Compound & Symmetry & Case & expt. & Theory & Remark & Result \\
\hline
orthorhombic VCu5Al2 & Pmmm & - & - & LDA & - & density of states N(E) averaged over approximately E_F ± 0.4 eV 0.433 states/eV per atom; largest single-site spin moment (m_max) 1.218 Bohr magnetons \\
monoclinic InAl2N2As & Cm & neutral nitrogen on the arsenic site (next to 3 Al and 1 In), supercell of 36 atoms & - & HSE06 & - & density of states N(E) averaged over approximately E_F ± 0.4 eV 0.038 states/eV per atom \\
rhombohedral Cu5Ge & R32 & - & - & SG4 & - & density of states N(E) averaged over approximately E_F ± 0.4 eV 0.276 states/eV per atom \\
orthorhombic HfTaW2Si2 & Fmm2 & neutral tantalum on the tungsten site, supercell of 36 atoms & - & LDA & - & density of states N(E) averaged over approximately E_F ± 0.4 eV 0.666 states/eV per atom \\
CaYAgIn & F-43m & neutral Ag vacancy, 32-atom cell & - & r²SCAN & - & density of states N(E) averaged over approximately E_F ± 0.4 eV 0.513 states/eV per atom \\
hexagonal HoCr6Ge6 & P6/mmm & germanium-site silicon (site 2 of 3), Si doping level: 5.56% & - & r²SCAN & doubtful & density of states N(E) averaged over approximately E_F ± 0.4 eV 0.743 states/eV per atom \\
tetragonal Mg14GaSn & P4/mmm & neutral missing magnesium atom (site 1 of 5), supercell of 32 atoms & - & PBEsol & - & density of states N(E) averaged over approximately E_F ± 0.4 eV 0.401 states/eV per atom \\
tetragonal Cr8Rh & I4/mmm & neutral missing chromium atom (8-fold site), supercell of 27 atoms & - & HSE06 & - & density of states N(E) averaged over approximately E_F ± 0.4 eV 0.609 states/eV per atom \\
tetragonal Ta8Cr & I4/mmm & - & - & r²SCAN & - & density of states N(E) averaged over approximately E_F ± 0.4 eV 1.203 states/eV per atom \\
monoclinic FeMn2S4 & Cm & - & - & HSE06 & doubtful: the average over energy may be far from the value at the Fermi level itself, and can even change the other way & density of states N(E) averaged over approximately E_F ± 0.4 eV 0.177 states/eV per atom \\
monoclinic Cr5S8 & C2/m & - & - & HSE06 & not the ground state; doubtful: the cells may be in different spin or electronic states, so their differences needn't come from the stated change & density of states N(E) averaged over approximately E_F ± 0.4 eV 0.172 states/eV per atom; spin polarisation of the electronic states near the Fermi level 73.50 % \\
ferrite (Fe) & - & - & ordered moment = 2.22 μB (bcc, for Fe, polarised neutron diffraction) & OFR2 & - & density of states N(E) averaged over approximately E_F ± 0.4 eV 1.087 states/eV per atom; spin polarisation of the electronic states near the Fermi level 10.29 %; largest single-site spin moment (m_max) 2.308 Bohr magnetons \\
trigonal Ti3Nb2W2N7 & P3m1 & - & - & HSE03 & - & density of states N(E) averaged over approximately E_F ± 0.4 eV 0.295 states/eV per atom \\
Sr2InAs2 & Cc & - & - & r²SCAN & - & density of states N(E) averaged over approximately E_F ± 0.4 eV 0.238 states/eV per atom \\
Ca2MgPt4Al3 & P-4m2 & Pb substituting for Mg, 1 in 4 & - & r2SCAN+SOC & - & density of states N(E) averaged over approximately E_F ± 0.4 eV 0.431 states/eV per atom \\
orthorhombic NbTi5Si6 & Immm & silicon-site aluminum (site 1 of 3), 1 out of 12 & - & r2SCAN+SOC & - & density of states N(E) averaged over approximately E_F ± 0.4 eV 0.538 states/eV per atom \\